With r²SCAN+U+rVV10, we obtain for LiTlCuBr4 [P-1] a centroid of the occupied Br 4p PDOS (E_VBM = 0) of -1.68 eV.

Calculations on GdFe3(BO3)4 (gadolinium ferroborate) [P3_121] with r²SCAN+U shifted to the HSE06 gap yield a long-wavelength refractive index of 1.94, an optical permittivity ε_opt of 3.75, a refractive index at 589 nm of 1.99, a long-wavelength Δn of 0.081, a birefringence at 589 nm of 0.090 and an Abbe coefficient of 23.

With DFT (r2SCAN), we obtain for Mg3ZrPt4 [Pmma] a 450 nm reflectance of 56 %, a 550 nm reflectance of 58 %, a 633 nm reflectance of 59 % and a 650 nm reflectance of 59 %.

Calculations on Hf3Zr3FeGa2 [P-62m] with DFT (r2SCAN) yield a size of the spin moment per iron atom with spin-orbit interaction included of 1.35 μ_B.

With DFT (r2SCAN), we obtain for YIrSbO [P4/nmm] an Y 4d partial density of states at the Fermi level per eV per Y atom of 0.17, an Ir 5d partial density of states at the Fermi level per eV per Ir atom of 0.40, a Sb 5s partial density of states at the Fermi level per eV per Sb atom of 0.007, a Sb 5p partial density of states at the Fermi level per eV per Sb atom of 0.39 and an O 2p partial density of states at the Fermi level per eV per O atom of 0.046.

Calculations on ZnCo2Se4 [Fd-3m] with DFT (r2SCAN) yield a convex hull distance ΔE_hull of 24 meV/atom, a cohesive energy per atom of 3.47 eV per atom and a ρ of 6.40 g/cc.

Calculations on Ni3Cr10O18 [P-3] with r²SCAN+U yield an average Bader volume per Ni atom of 8.4 Å³, an average Bader volume per Cr atom of 7.6 Å³ and an average Bader volume per O atom of 11.0 Å³.

Calculations on Mn2Rh [Pnma] with DFT (r2SCAN) yield a closest Mn–Rh contact distance of 2.63 Å.

With DFT (r2SCAN), we obtain for KRhGeO4 [Imma] a volume per atom of 12.3 Å³ per atom.

With DFT (r2SCAN), we obtain for KAlP [C2/m] a volume per atom of 24.0 Å³ per atom.

Calculations on C3H5N3S [P2_1/c] with r²SCAN+rVV10 yield an electric field gradient V_zz at S of 15.9 ×10²¹ V/m², a S-site field-gradient asymmetry parameter of 0.88, a magnitude of C_Q(S) of 26.7 MHz and a max. NQR freq. (S) of 15.0 MHz.

With DFT (r2SCAN), we obtain for K6H5Cl [C2/m] a convex hull distance ΔE_hull of 12 meV/atom, a cohesive energy per atom of 2.11 eV per atom and a ρ of 1.56 g/cc.